First-principles data

At the PBEsol with a finer k-mesh on r2SCAN+rVV10 geometries level, a shorted capacitor of polar (Pca21) Hf0.5Zr0.5O2 (001) between Mo(110) electrodes (8 cation planes thick, ordered alloy, bcc Mo strained to fit the film, abrupt single-domain model, polarization counted from cubic fluorite, with Al in place of all the outermost cations and 1/2 O removed for each outermost cation at its top interface, polarized away from the top interface) (remark: the same calculation in HSE06 missed its lab check) shows a φ<sub>Bn</sub> at the interface where P points from the electrode into the film of 2.40 eV, a Schottky barrier for electrons Φ<sub>Bn</sub> (P toward the contact) of 1.23 eV, a p-type Schottky barrier with polarisation pointing away from the interface of 1.64 eV and a hole injection barrier at the electrode to which the polarization points of 2.81 eV.
At the PBEsol with spin-orbit coupling level, single-layer α-In<sub>2</sub>Se<sub>3</sub> (relaxed from a polar start, fourfold metal below and sixfold above) (remark: not checked against measurements; another form is lower than the polar one) shows a zone-center VBM energy with the top-side vacuum level set to zero of -6.291 eV and a conduction band edge at Γ with respect to the vacuum level above the slab of -5.523 eV.
According to rev-vdW-DF2 + harmonic transition-state theory, outward diffusion of O at the Co/Si-terminated CoSi(100) surface (1.3 O atoms/nm², from its most stable site 2.15 to 4.3 Å deep to that up to 2.15 Å deep) (remark: not checked against measurements; a lower route may have been missed) has a common logarithm of the first-order rate constant (s⁻¹) at 200 °C of 4.9, a common logarithm of the first-order rate constant (s⁻¹) at 300 °C of 6.4 and a common logarithm of the first-order rate constant (s⁻¹) at 400 °C of 7.4.
According to PBE0-D3(BJ)//ωB97X-D3(BJ), the gas-phase dissociative ionization e⁻ + Nb(NtBu)F2 → Nb(NtBu)F⁺ + F + 2 e⁻ (remark: not checked against measurements) has a thermochemical reaction threshold ΔE(0 K) of 13.10 eV.
According to HSE06 on r2SCAN geometries, a Ga atom (bonded to 4 O; 3.66 Å from the defect) at an O vacancy holding two H (charge 0; as two H on metals; the missing O was bonded to 3 In; nearest metals In at 1.9 Å, In at 2.2 Å, In at 2.3 Å, Zn at 2.9 Å and Zn at 3.2 Å) in amorphous In-Ga-Zn oxide (In:Ga:Zn = 4:2:3) (remark: such values missed their lab check; a learned potential made the glass) has a ⁷¹Ga NMR quadrupolar coupling parameter C_Q of 17.3 MHz.
At the CCSD(T)//ωB97X-D3(BJ) level, the gas-phase dissociative ionization e⁻ + PEt → P⁺ + C2H5 + 2 e⁻ (remark: not checked against measurements) shows a thermochemical reaction threshold ΔE(0 K) of 13.00 eV.
According to r2SCAN+rVV10, a surface Mo atom (bonded to 10 Mo, and to 3 C of the adsorbate; 0.1 Å above the adsorbate-free surface's top heavy atom) beside reacted hexafluorobutadiene (split into C4F4 (on Mo) and 2 × F (on Mo)) on bare Mo(110) (coverage 0.89 per nm²) (remark: other products may be lower) has a length of the shortest molybdenum–molybdenum bond of 2.68 Å, a longest Mo–Mo bond length of 3.15 Å, a minimum Mo–C bond distance to the adsorbed species of 2.30 Å and a longest Mo–C(ads) bond length of 2.36 Å.
According to hybrid DFT (HSE06), O vacancy with 2 added H atoms near the amorphous HfO<sub>2</sub>/amorphous InGaZn<sub>4</sub>O<sub>7</sub> interface (in the amorphous HfO<sub>2</sub>, 1.0 Å away from interface 1) (remark: one site in one model; the defect moves or rebonds away from this site; a lower structure may be missing; the passivant doesn't stay bonded at the defect; its depth differs with its charge; not checked against measurements) has an E<sub>bind</sub>(2 H) referenced to free atoms, positive for binding, at E<sub>F</sub> = E<sub>V</sub> of a-InGaZn<sub>4</sub>O<sub>7</sub> of 10.69 eV, a binding energy against dissociation into 2 free H atoms (positive = bound), at E<sub>F</sub> = E<sub>V</sub> + E<sub>g</sub>/2 of amorphous InGaZn<sub>4</sub>O<sub>7</sub> of 8.22 eV and a total binding energy with respect to 2 isolated H atoms (positive = stable), Fermi level at the a-InGaZn<sub>4</sub>O<sub>7</sub> conduction band edge of 5.75 eV.
According to ωB97M-V/SMD//B3LYP-D4, the second intermediate in the aqueous cleavage of the Si-N bond of Si(NH2)2F-NH2 (a cluster model of silicon nitride) by F⁻ (3 further explicit waters, etchant at 1 mol/L, associative path; at this point: adduct) has a Wiberg bond index (WBI) for the Si-N bond to the departing group of 0.72, an IAO-derived charge of the silicon center of 1.81 e, a leaving N atom charge (IAO) of -1.02 e and a Wiberg bond index of the newly formed Si–O bond of 0.71.
According to r2SCAN-D4//ωB97X-D3(BJ), the gas-phase dissociative ionization e⁻ + GaH2(OSiMe3) → GaH(OSiMe3)⁺ (rearranged) + H + 2 e⁻ (remark: not checked against measurements) has a thermochemical reaction threshold ΔE(0 K) of 10.04 eV.
At the HSE06 on r2SCAN geometries level, an O atom (bonded to 1 In and 3 Zn; 3.68 Å from the defect) at interstitial H (charge -1; as a hydroxyl; nearest metals In at 2.5 Å, In at 2.6 Å, Zn at 2.6 Å, Zn at 2.7 Å and In at 2.9 Å) in amorphous oxide with a metal composition of In:Ga:Zn = 5:1:6 (remark: such values missed their lab check; a learned potential made the glass; it may ionize in a larger cell; metals trap two of the electrons, and in HSE06 such forms are almost never as stable as charge +1; includes a lasting rearrangement of the glass; the sign means little, as η is near 1) shows a nuclear quadrupole coupling constant C_Q of ¹⁷O of 3.29 MHz.
At the scalar-relativistic r2SCAN level, the Ti–Se pair (neutral atoms, isolated) (lowest electronic state found, interaction energy divided by the bare nuclear Coulomb repulsion) (remark: not checked against measurements; r2SCAN's free Ti atom has a configuration that isn't the lowest in CCSD(T)) shows a screening function Φ(R = 1.5 Å) of 0.00139, a screening function Φ(R = 1.6 Å) of 0.000673, a screening function Φ(R = 1.8 Å) of -0.000264 and a screening function Φ(R = 2 Å) of -0.000740.
According to LDA on r2SCAN+rVV10 geometries, a shorted capacitor of wurtzite AlN (0001) between N-ended MoN(0001) electrodes (8 cation planes thick, NiAs-type MoN strained to fit the film, abrupt single-domain model) (remark: not checked against measurements; an electrode reconstructed) has an out-of-plane electric field E<sub>film</sub> (negative if opposed to the polarization P) of 4.0 MV/cm.
At the r2SCAN+rVV10//rev-vdW-DF2 level, the reaction SiHI3* → SiHI2* + I* on Si-terminated TaSi2(10-12) (remark: the same calculation in rev-vdW-DF2 missed its lab check) shows a reaction barrier measured from the adsorbed reactant of 0.21 eV and a TS energy vs. gas-phase reactant of -0.43 eV.
According to r2SCAN+rVV10, wurtzite GaN with Zn on 4.17% of the cation sites and Ti on 4.17% of the cation sites (stress-free, one quasi-random Ga44Zn2Ti2N48 cell) (remark: not checked against measurements) has a static dielectric constant in the c-plane, strain-clamped of 9.95 and a κ<sub>33</sub> (static, fixed strain) of 11.17.
According to optB88-vdW//rev-vdW-DF2, SiClN(CH<sub>3</sub>)<sub>2</sub>* on Si-terminated IrSi(011) (setting with b < a < c) (remark: the same calculation in rev-vdW-DF2 missed its lab check) has an E<sub>form</sub> relative to CH<sub>4</sub>, NH<sub>3</sub>, SiH<sub>4</sub>, HCl and H<sub>2</sub> gases of -1.83 eV.
According to hybrid DFT (HSE06), a Co substitutional (Co<sub>Si</sub>) in diamond cubic elemental silicon (charge -1, spin 1, about Cs symmetry, nucleus: Si with 1 Co at 2.31 Å and 3 Si at 2.33 to 2.38 Å, 2.31 Å from the atom with the most spin, mean of 2 alike) (remark: the isotropic part lacks core polarization) has an isotropic hyperfine constant a(²⁹Si) of 14.8 MHz and a silicon-29 dipolar hyperfine coupling constant (A∥ − A<sub>iso</sub>)/2 of 2.03 MHz.
According to RPBE//r2SCAN+rVV10, the etch step (*O)3Zr(OH) + HF(g) + H2O(g) → (*O)3ZrF + H2O(g) + H2O(g) (HF replacing OH, with H2O as the proton's relay; Zr in place of the reacting Si atom) on α-cristobalite SiO<sub>2</sub>(101) surface with 4.9 single silanols/nm² (1.63 nm² supercell) (remark: not checked against measurements) has a ΔE<sub>rxn</sub> with reactants and products at infinite separation of -0.69 eV, a ΔE<sub>rxn</sub> from isolated reactants to adsorbed products (before desorption) of -1.28 eV and a combined desorption energy of the two volatile products of 0.59 eV.
At the transition-state theory on optB88-vdW//r2SCAN+rVV10 level, tetrakis(ethylmethylamido)hafnium adsorbed on a full inhibitor layer of acetic acid (bound by AcOH + NH2* → C2H3O2* + NH3; 4.3 per nm²), less one molecule per cell, on amorphous Si<sub>3</sub>N<sub>4</sub> with 4.3×10¹⁴ cm⁻² NH<sub>2</sub> and 4.3×10¹⁴ cm⁻² NH (1.16 nm² surface unit cell) (remark: not checked against measurements; crowded by its periodic images; one patch of a glass that a learned potential made; the slab has a lower form; with estimated vibrations) shows an Arrhenius activation energy E<sub>a</sub>,des for desorption of the intact molecule, T = 250 °C of 1.39 eV, a log10(k<sub>des</sub>/s⁻¹) for molecular desorption at 150 °C of 5.7, a log10(k<sub>des</sub>/s⁻¹) for molecular desorption at 250 °C of 8.9 and a log10(k<sub>des</sub>/s⁻¹) for molecular desorption at 350 °C of 11.0.
According to r2SCAN-D4//PBE0-D3(BJ), the gas-phase reaction TiCp2Me2 + HF → TiCp2MeF + CH4 (remark: not checked against measurements; the barrier from the reactants' complex may be much higher) has a ΔH‡ (298 K), one step, relative to separated reactants of 12.1 kJ/mol.
According to LAK with a full core hole on r2SCAN geometries, an O atom (neighbours Zn at 1.99 Å (which has 4 O), In at 2.01 Å (5 O), In at 2.18 Å (6 O); 3.32 Å from the defect) at an O vacancy (charge 0; the missing O was bonded to 1 In and 3 Zn; nearest metals Zn at 1.6 Å, In at 1.7 Å, Zn at 1.8 Å, Zn at 2.8 Å and Zn at 3.3 Å) in amorphous InGaZnO<sub>4</sub> (remark: such values missed their lab check; a learned potential made the glass; includes a lasting rearrangement of the glass) has an O K-edge XAS onset shift vs. the same atom in the defect-free structure of -0.89 eV and an O K-edge XAS spectral centroid relative to that of the same atom in the absence of the defect of 0.17 eV.
At the hybrid DFT (HSE06) level, Cr at an interstitial site (Cr<sub>i</sub>) in α-aluminum(III) oxide (R-3c, rhombohedral) shows a shortest Cr–O bond length, q = +2 of 1.98 Å, a shortest Cr–O bond length, q = +1 of 2.04 Å and a shortest Cr–O bond length, q = 0 of 2.10 Å.
According to optB88-vdW//rev-vdW-DF2, the reaction Ti(N(CH3)2)4* → Ti(N(CH3)2)3* + N(CH3)2* on Si-terminated TiSi(210) (axes b < c < a) (remark: the same calculation in rev-vdW-DF2 missed its lab check; the barrier may be too low, as DFT didn't follow the whole path; the top lies below the separated reactants or products) has a reaction barrier measured from the adsorbed reactant of -0.02 eV and a TS energy vs. gas-phase reactant of -2.08 eV.
At the DFT (r2SCAN) level, polar orthorhombic HfO<sub>2</sub> (space group Pca2₁) ((111)-oriented film, +3% biaxial strain) (remark: not checked against measurements) shows a unit-cell dimension a of 5.326 Å, a b-axis lattice parameter of 5.095 Å and a c lattice parameter of 5.105 Å.
At the hybrid DFT (HSE06) level, a nitrogen–aluminum divacancy (V<sub>N</sub>–V<sub>Al</sub>) in 2H-aluminium nitride (charge +3, spin 3/2, about Cs symmetry, nucleus: N with 4 Al at 1.89 Å, 2.88 Å from the atom with the most spin, mean of 2 alike) (remark: a state with opposed spins is lower; the ground state is unsure) shows a p-orbital spin population in the atom's PAW sphere of 0.033 electrons.
At the DFT (r2SCAN) level, an In atom (bonded to 6 O; 3.52 Å from the defect) at an O vacancy holding two H (charge +2; as one H on metal and a hydroxyl; the missing O was bonded to 4 In; nearest metals In at 2.0 Å, In at 2.1 Å, In at 2.7 Å, In at 2.8 Å and In at 3.8 Å) in amorphous In<sub>2</sub>O<sub>3</sub> (remark: not checked against measurements; a learned potential made the glass; without the cell's charged background, about 0.2 eV higher per unit of positive charge; with the core hole its sign may differ) shows an In 1s binding energy shift without final-state effects, relative to the In average in the defect-free film of -0.22 eV and an In 1s binding energy shift without final-state effects, relative to the same atom in the absence of the defect of -0.04 eV.
According to rev-vdW-DF2, a cluster of 2 Mo atoms on a MoSe<sub>2</sub> monolayer (lowest-lying isomer found, unreacted with the support) (remark: the same calculation in r2SCAN+rVV10 missed its lab check; rests on an intact structure that is metastable against reacting with the surface) has an energy gain per atom on clustering of isolated adatoms (positive if clustering is favourable) of 1.74 eV, a ΔE for detaching one adatom to infinite separation on the surface of 3.48 eV, a formation energy per atom relative to the bulk metal of 3.88 eV and a binding energy per atom relative to free atoms (positive = bound) of 2.88 eV.
At the DFT (r2SCAN) level, the antiphase boundary with (110) as its boundary plane in indium monophosphide (InP) (F-43m, cubic) (with in-plane displacement from the ideal configuration, normal strain ε<sub>⊥</sub> = −3%, including work against constant σ<sub>⊥</sub>, fault repeat distance 28 Å) (remark: not checked against measurements; a shift away from the gap comes only from the repetition) shows a calculated BGN of 0.303 eV, a valence band maximum relative to that of the perfect crystal of 0.321 eV and a conduction band offset relative to the perfect crystal (positive upward) of 0.018 eV.
According to transition-state theory on rev-vdW-DF2//r2SCAN+rVV10 (no better than guessing on published processes), the initial uptake of MoCl5 after the inhibitor butanal (100 Pa; a layer with a one-molecule gap in each cell wherever it stays) on Mo(110) (bare) versus β-phase Si<sub>3</sub>N<sub>4</sub>(0001) terminated by OH at 6.0 per nm² and NH at 6.0 per nm² (P<sub>prec</sub> = 10 Pa) (remark: this method missed its lab check on sticking probabilities; first steps on ideal surfaces, not a film's selectivity; the limits are for a further step that takes 1 s or no time; the slab has a lower form; this approach missed its lab check on selectivity; uptake on Mo(110) is rough; uptake on hydroxylated Si3N4 may be too high) has a lower bound on log10 of the Mo(110):hydroxylated Si<sub>3</sub>N<sub>4</sub> uptake-rate ratio at 250 °C of 0.8, a lower bound on log10 of the Mo(110):hydroxylated Si<sub>3</sub>N<sub>4</sub> uptake-rate ratio at 400 °C of 0.6, a lower bound on log10 of the Mo(110):hydroxylated Si<sub>3</sub>N<sub>4</sub> uptake-rate ratio at 550 °C of -0.7, an upper limit of lg of the ratio of uptake rates, Mo(110) over hydroxylated Si<sub>3</sub>N<sub>4</sub>, at 250 °C of 6.5, an upper limit of lg of the ratio of uptake rates, Mo(110) over hydroxylated Si<sub>3</sub>N<sub>4</sub>, at 400 °C of 6.0 and an upper limit of lg of the ratio of uptake rates, Mo(110) over hydroxylated Si<sub>3</sub>N<sub>4</sub>, at 550 °C of 5.5.
According to DFT (r2SCAN), Cl at an interstitial site (Cl<sub>i</sub>) in zirconium disilicide (ZrSi<sub>2</sub>) (Cmcm, orthorhombic) (remark: not checked against measurements; a host atom left its site as it relaxed) has a defect formation energy relative to the lowest-energy Cl site at the Zr-rich limit where a native defect becomes spontaneous of 3.50 eV, a defect formation energy relative to the lowest-energy Cl site at the Si-rich limit where a native defect becomes spontaneous of 1.94 eV and a formation energy above that of the most favorable Cl site, for chemical potentials at the middle of their allowed range of 2.72 eV.
At the B3LYP-D4/C-PCM with no outer waters level, aqueous [ZrBr(OH)3(H2O)2] (distorted octahedral, singlet) shows an O-H bond distance (most positive H) of 0.971 Å, a zero point energy E<sub>ZP</sub> of 220.9 kJ/mol and a ligancy of Zr of 6.
At the RPBE level, Pd2/Ta(110) (lowest-lying isomer found, unreacted with the support) (remark: the same calculation in r2SCAN+rVV10 missed its lab check) shows an energy gain per atom on clustering of isolated adatoms (positive if clustering is favourable) of -0.03 eV, a ΔE for detaching one adatom to infinite separation on the surface of -0.05 eV and a binding energy per atom relative to free atoms (positive = bound) of 4.35 eV.